Calculated properties

| formula | system | method | remark | result |
|---|---|---|---|---|
| bilayer of H-MoSTe (Te-Mo-S from the bottom) on H-MoSTe (S-Mo-Te from the bottom) in AbA BaB stacking | stacking notation starts at the bottom, capitals mark anions | optB86b-vdW | not checked against measurements | E_v vs. top-surface vacuum level -6.059 eV; conduction band edge with respect to the vacuum level above the slab -5.162 eV |
| bilayer GaSe-type Ga2SeTe, AbbA BaaB stacking, top layer flipped relative to the bottom one so that Se faces Se, top layer Se-Ga-Ga-Te from the bottom | stacking notation starts at the bottom, capitals mark anions | rev-vdW-DF2 | not checked against measurements | E_v vs. top-surface vacuum level -5.184 eV; conduction band edge with respect to the vacuum level above the slab -4.209 eV |
| single-layer TiOI2 with the NbOI2-type structure | geometry optimization started from a polar phase | PBEsol with spin-orbit coupling | not checked against measurements; rough, as the gap is nearly or fully closed | valence band edge vs. the vacuum level above the top surface (at 0.09 of the way along Γ→Y) -5.114 eV; conduction band minimum relative to the vacuum above (at 0.19 of the way from Γ to X) -5.038 eV |
| ZrSSe/ZrS2 heterobilayer (top/bottom) in AbC/BaC stacking, upper layer S-Zr-Se bottom to top | anion positions in capital letters, lowest plane first, strained to remove the lattice mismatch | r²SCAN+rVV10 | not checked against measurements | absolute Γ-point VBM position (referenced to the vacuum above) -6.199 eV; layer 1 contribution to the VBM (layers counted from the bottom) 0.00 %; layer 2 contribution to the VBM (layers counted from the bottom) 100 %; E_CBM(M) − E_vac (top side) -5.316 eV; CBM weight on layer 1 from the bottom 98 %; CBM weight on layer 2 from the bottom 2 % |